PBEsol ΔSCF on r²SCAN+rVV10 geometries run on bare Rh(111) surface, surface Rh atom (bonded to H and 9 Rh, and to Si of the adsorbate; 0.1 Å above the adsorbate-free surface's top heavy atom; one of 3 alike) beside reacted SiH3Cl (split into ClSi (on Rh) and 3 × H (on Rh)), surface coverage 1.01 nm⁻² (remark: its lab check passed, but had no case like this; other products may be lower) finished: core-level Rh 3d5/2 binding energy (from the Fermi level, calibrated to one measured line) = 306.99 eV, core-level Rh 3d5/2 binding-energy shift (relative to the substrate's own line) = -0.23 eV